According to LDA, Be2Zn3SSe4 in I-4m2, no. 119 (remark: doubtful: it includes the strain energy of another functional's geometry) has an energy of formation of -0.7 eV per atom.

According to MS1, MnNi6Zn intermetallic in P4/mmm, no. 123 has a net moment of 0.8 μB per atom.

At the PBEsol+DMFT level, Mn3N in P6322 (+0.8% biaxial strain in the (10-10) plane) shows a largest lasting moment of a d shell in the paramagnet of 3.198 μB and a largest instantaneous moment of a d shell of 3.463 μB.

According to PET-OMat-S (machine-learned potential), SrCaCu2Al6 in Amm2 has an energy of formation of -0.3 eV per atom.